Experiment gives MgCr2O4 (Fd-3m) a formation enthalpy of -1784.1 kJ/mol (298 K). According to revPBE, spinel magnesium chromite has a formation energy per atom of -2.1 eV atom⁻¹.